compound; space group; theory; remark; result
Li4NiPtSb2; I-42d; r2SCAN; -; "D_calc 7.31 g/cm^3; formation energy with respect to competing phases 29 meV/atom; cohesive energy 3.33 eV atom⁻¹; DOS(EF) 0.36 per eV per atom"
DyAsS; Pnma; r2SCAN; -; mean atomic volume 20.7 Å3/atom
Cu2BaGeSe4; P2/c; r2SCAN; -; formation energy -0.72 eV atom⁻¹
LiVTe2; C2/m; HSE06; -; calculated band gap 0.00 eV
InYTe2; R-3m; r2SCAN+rVV10; -; "D_calc 5.73 g/cm^3; formation energy with respect to competing phases 18 meV/atom; cohesive energy 4.14 eV atom⁻¹"
Fe2CuNaS4; P-1; r2SCAN; -; formation energy -0.67 eV atom⁻¹
Ir3RhS6; R3; HSE06; -; "bulk modulus calculated with the HSE06 hybrid functional 179 GPa; HSE06 shear modulus G 99 GPa; E (HSE06) 251 GPa"
OsRuTiGe; P4/nmm; PBE; -; "D_calc 12.03 g/cm^3; formation energy with respect to competing phases 20 meV/atom; cohesive energy 6.56 eV atom⁻¹; DOS(EF) 0.03 per eV per atom"
BaTa2O11As2; R-3m; r2SCAN; -; magnetization M 0.00 μ_B/atom
AlSi3C4H; P-3m1; HSE06; -; calculated band gap 3.23 eV
stannic oxide; Imm2; an optimally tuned hybrid (PBE-based); -; "SR exact-exchange weight from optimal tuning 25.4 %; ⟨r²⟩ − ⟨r⟩² of the Wannier function used for tuning 0.86 Å²"
Li2Cu5Si3; R-3m; a learned potential, on a structure that the potential relaxed and DFT didn't; -; "volume after relaxation with a machine-learning interatomic potential instead of DFT 12.74 Å3/atom; formation energy from a machine-learning potential on its own relaxed structure without DFT relaxation -0.078 eV atom⁻¹; ML-potential decomposition energy (negative if stable, structure relaxed by the potential and not by DFT) 83 meV/atom"
YLiP2Se6; P-31c; r2SCAN+D4; -; formation energy -0.88 eV atom⁻¹
SiB2O5; I-4; PBE; -; mean atomic volume 25.2 Å3/atom
RuTi3H8; Pm-3m; r2SCAN; -; incompressibility 163 GPa
GdCs3I2Cl4; C2/c; PBE; -; "maximum local moment m_max 6.87 μB; Js 0.17 T; E(lowest non-FM order) − E(FM) 0.0 meV per magnetic atom"
SnFeF6; P-1; r2SCAN+U; -; formation energy -2.68 eV atom⁻¹
PtP2H2; Fd-3m; HSE06; -; calculated band gap 1.99 eV
NdKSiS4; P21; r2SCAN+rVV10; 4f moments left out; magnetization M 0.00 μ_B/atom
Ru3Pa2Ge; R-3m; r2SCAN; -; formation energy -0.60 eV atom⁻¹
NbOsLi2O6; R3; r2SCAN; -; calculated smallest direct band-gap energy Eg,dir 0.99 eV
TlRbSbF5; Cm; r2SCAN+rVV10; -; magnetization M 0.00 μ_B/atom
PdPbK2F6; Fm-3m; r2SCAN; -; "D_calc 4.54 g/cm^3; formation energy with respect to competing phases 100 meV/atom; cohesive energy 3.73 eV atom⁻¹"
V3Mo3SnSi; R3; PBE; -; formation energy -0.24 eV atom⁻¹